Compound & System & Theory & Remark & Outward surface dipole change per cell from before to after the step, with any gas-phase product removed [e Å] \\
\hline
chlorine-passivated Si0.5Ge0.5(100)-2×1 surface with a single Cl bonded to every dimer atom & etch step (*Si)SiCl3 → *SiCl + SiCl2(g) (SiCl2 leaving; once the site has reacted with 2 Cl2), Si site (starting bonds Cl 2.05, Cl 2.05, Cl 2.06, Si 2.46 Å) whose 2.06 Å and 2.46 Å bonds are both broken, cell area 1.22 nm² & r²SCAN+rVV10 & includes the strain of a crowded layer; may include the relief of strain in an etched pit; one random arrangement of the alloy & -0.02 \\
(110) surface of silicon with every outermost atom terminated by a single hydrogen atom & etch step (*Si)(*SiH)2SiH + F(g) → (*Si)(*SiH)2Si• + HF(g) (F• taking H), 1.25 nm² surface cell & r²SCAN+rVV10 & - & -0.01 \\